compound  space group  system  functional  remark  substitution energy [eV]
rock-salt TaC  Fm-3m  Cd substituting for Ta, 1 in 27  DFT (r2SCAN)  -  4.98
monoclinic ordered Sc₀.₈₇₅Ga₀.₁₂₅N  C2/m, no. 12  C_N center (site 2 of 4), 1 in 24  DFT (PBEsol)  -  4.02
scheelite-type LiBiF₄  -  S_F center, 1 in 16  DFT (r2SCAN)  -  5.38
Cu3PSSe3  Cm  Bi substituting for Se (site 1 of 2), 1 in 12  MACE-MPA-0 (machine-learned potential)  -  0.96
monoclinic CsSiTe₃  Cc, no. 9  Bi_Te center (site 2 of 6), 1 in 24  PET-OMat-S (machine-learned potential)  -  0.83
tetragonal Na₂WO₄  I4₁/amd, no. 141  Ta_W center, 1 in 4  DFT (PBEsol)  doubtful: two programs disagree under PBEsol  1.06
A15 Cr₃Rh  -  Fe_Rh center, 1 in 8  MACE-MPA-0 (machine-learned potential)  -  0.60
tetragonal CuCoAs  P4/nmm, no. 129  Sn_As center, 1 in 8  DFT (r2SCAN)  -  0.89
orthorhombic FeB₄  Pnnm, no. 58  Al_B center (6-fold site), 1 in 32  DFT (PBEsol)  -  2.60
tetragonal CaZrIr₄Si₄  P4/mmm, no. 123  Bi_Si center (site 2 of 2), 1 in 16  rev-vdW-DF2  doubtful: it includes the strain energy of another functional's geometry  3.04
tetragonal SrPdAuSi₂  I-4m2, no. 119  In_Si center, 1 in 10  r2SCAN+SOC  -  0.00
monoclinic Sr₃Ga₈  C2/m, no. 12  Sn_Ga center (site 2 of 4), 1 in 24  PET-MAD-S 1.6 (machine-learned potential)  -  -0.04